r²SCAN run on Al2InYO6 (Pmc21), (211) surface finished: E_surf = 1.57 J m-2
HSEsol run on Bi2Mg16Cd7Te23 (P1) finished: atomic volume = 33.8 Å³ per atom
PBEsol run on Nb4ZnCd3O14 (C2) finished: E_form = -2.14 eV/atom
r²SCAN+rVV10 run on Y2TeSe (P63/mmc) finished: E_form = -1.85 eV/atom